Simulation summary

* a-HfO2 with a surface OH coverage of 6.7 per nm², reaction [CH3S]* + HfCl4 → Cl* + [CH3S]HfCl3 at a full inhibitor layer of methanethiol (bound by MeSH + OH* → CH3S* + H2O; 3.3 per nm²), less one molecule per cell,, 1.19 nm² surface unit cell, gas-phase pressure of 10 Pa: transition-state theory on rev-vdW-DF2//r²SCAN+rVV10 (remark: not checked against measurements; from a constrained structure, not a true saddle; one patch of a glass that a learned potential made; the true top may be higher; with estimated vibrations) log10 of the rate constant of the reaction from the adsorbed state in s⁻¹ (250 °C) 6.7, log10 of the reaction probability per collision (250 °C) -0.3
* a-SiO2 with a surface OH coverage of 4.1 per nm², reaction O-H* + AlH3(NMe3) → O-AlH2(NMe3)* + H2 (AlH3(NMe3) = trihydrido(trimethylamine)aluminium) at a full inhibitor layer of (dimethylamino)trimethylsilane (bound by SiMe3(NMe2) + H* → SiC3H9* + C2H7N; 2.8 per nm²), 1.45 nm² surface unit cell, gas-phase pressure of 10 Pa: transition-state theory on rev-vdW-DF2//r²SCAN+rVV10 (remark: not checked against measurements; one patch of a glass that a learned potential made; the slab has a lower form; with estimated vibrations) log10 of the rate constant of the reaction from the adsorbed state in s⁻¹ (250 °C) 0.5
* W(110) with a (2×1) overlayer of 0.5 ML O in threefold hollow sites, reaction [C4H9S]* + Ru(EtCp)2 → EtCp* + [C4H9S]Ru(EtCp) (Ru(EtCp)2 = bis(ethylcyclopentadienyl)ruthenium) at a full inhibitor layer of butanethiol (bound by BuSH → C4H9S* + ½ H2; 5.3 per nm²), 1.70 nm² surface unit cell, gas-phase pressure of 10 Pa: transition-state theory on rev-vdW-DF2//r²SCAN+rVV10 (remark: not checked against measurements; an inhibitor lifts off the surface, over an unknown barrier; from a constrained structure, not a true saddle; with estimated vibrations) log10 of the rate constant of the reaction from the adsorbed state in s⁻¹ (250 °C) -48.9
* clean molybdenum (110) surface, reaction Ru(tmm)(CO)3 → Ru(tmm)(CO)2* + CO* (Ru(tmm)(CO)3 = tricarbonyl(trimethylenemethane)ruthenium) at a full inhibitor layer of butanal (bound by butanal → C4H7O* + ½ H2; 5.9 per nm²), less one molecule per cell,, 1.54 nm² surface unit cell, gas-phase pressure of 10 Pa: transition-state theory on optB88-vdW//r²SCAN+rVV10 (remark: not checked against measurements; from a constrained structure, not a true saddle; the inhibitors move aside, over an unknown barrier; the top may be a constrained point on the way into the layer; the top may be too high; with estimated vibrations) log10 of the rate constant of the reaction from the adsorbed state in s⁻¹ (250 °C) -7.3
* bare Cu(111), reaction Ru(EtCp)2 → Ru(EtCp)* + EtCp* (Ru(EtCp)2 = bis(ethylcyclopentadienyl)ruthenium) at a full inhibitor layer of p-toluidine (bound by toluidine → C7H8N* + ½ H2; 4.0 per nm²), 1.48 nm² cell, gas at 10 Pa: transition-state theory on rev-vdW-DF2//r²SCAN+rVV10 (remark: not checked against measurements; a surface atom is drawn up, over an unknown barrier; from a constrained structure, not a true saddle; the inhibitors move aside, over an unknown barrier; with estimated vibrations) log10 of the rate constant of the reaction from the adsorbed state in s⁻¹ (250 °C) -23.6
* bare Ru(0001), reaction [C4H9S]* + AlH3(NMe3) → H* + [C4H9S]AlH2(NMe3) (AlH3(NMe3) = trihydrido(trimethylamine)aluminium) at a full inhibitor layer of butanethiol (bound by BuSH → C4H9S* + ½ H2; 5.7 per nm²), 1.57 nm² cell, gas at 10 Pa: transition-state theory on optB88-vdW//r²SCAN+rVV10 (remark: not checked against measurements; from a constrained structure, not a true saddle; other bonds change too; the top may be a constrained point on the way into the layer; with estimated vibrations) log10 of the rate constant of the reaction from the adsorbed state in s⁻¹ (250 °C) -11.6
* bare TiN(100), reaction [C6H6N]* + CCTBA → [C6H6N]Co2(CO)5(C6H10)* + CO (CCTBA = dicobalt hexacarbonyl tert-butylacetylene) at a full inhibitor layer of aniline (bound by aniline → C6H6N* + ½ H2; 4.5 per nm²), 1.78 nm² cell, gas at 10 Pa: transition-state theory on optB88-vdW//r²SCAN+rVV10 (remark: not checked against measurements; from a constrained structure, not a true saddle; with estimated vibrations) log10 of the rate constant of the reaction from the adsorbed state in s⁻¹ (250 °C) -42.2